Simulation summary

1. FeCo2 (P-3m1), (0001) surface, 12.1 Å film: DFT-PBEsol surface energy 2.59 J/m2
2. Ba1 P1 Pt1 (P2_13, #198), neutral P vacancy (V_P), 24-atom cell: DFT-PBEsol density of states within about 0.4 eV of the Fermi level 0.414 states/eV per atom
3. YScAlN3 (P3m1), (11-20) surface, 8.0 Å film: DFT-PBEsol calculated band gap 0.69 eV
4. hcp Rh (P63/mmc), (0001) surface, 6.5 Å film: MEAM (force field) surface energy 2.53 J/m2
5. Al6 As5 Ga1 Sb2 (Cm, #8), neutral Al vacancy (V_Al) (site 6 of 6), 42-atom cell: DFT-PBEsol (remark: doubtful) net spin moment of the cell 0.408 μB, largest spin moment on one atom 0.055 μB
6. H1 Si3, neutral H vacancy (V_H) in a sheet, 32-atom cell: HSE06@PBE calculated gap between filled and empty levels 0.972 eV, net spin moment of the cell 1 μB, largest spin moment on one atom 0.221 μB
7. (010)-oriented Si4 Ti1 V1 surface (Amm2, #38), 3.5 Å film: DFT-PBE work function 4.56 eV
8. (010)-oriented Si2 Ti1 Zr1 surface (Pmc2_1, #26), 10.3 Å film: DFT-PBE work function 3.82 eV
9. (11-20)-oriented Ag1 Se2 Tl1 surface (R3m, #160), 4.3 Å film: DFT-PBEsol ionization energy 5.57 eV
10. Zr2CS MAX phase, neutral Zr antisite on the C site (Zr_C), 32-atom cell, from the pure elements: DFT-PBE formation energy 9.70 eV
11. Lu1 O6 Sc2 Y1 (R3, #146): SevenNet-0 (machine-learned potential) elastic constant C44 52.91 GPa, highest zone-centre vibration of the computed cell 618.5 cm⁻¹, energy of mixing from YSc3O6 and YLu3O6 in the R3 structure 6.925 meV/atom, Poisson's ratio (Hill average) 0.276, longitudinal speed of sound in a polycrystal 6.300 km/s, transverse speed of sound in a polycrystal 3.505 km/s
12. Al2 Ga1 In3 N6 (Cm, #8): DFT-PBEsol volume 13.0 Å³/atom
13. (010)-oriented N3 Nb2 Ti1 surface (Cmcm, #63), 15.3 Å film: PET-OMAD-S (machine-learned potential) surface energy 2.01 J/m2
14. Cu4Al3 (R-3m), (11-20) surface, 5.4 Å film: DFT-PBEsol density of states within about 0.2 eV of the Fermi level 0.431 states/eV per atom
15. Al3 As2 In1 P1 Sb1 (Pmm2, #25): DFT-PBE mean distance from Al to its 4 nearest neighbours 2.537 Å
16. (010)-oriented Hf1 N2 Ti1 surface (Pmmn, #59), 8.7 Å film: DFT (LDA) density of states within about 0.2 eV of the Fermi level 0.415 states/eV per atom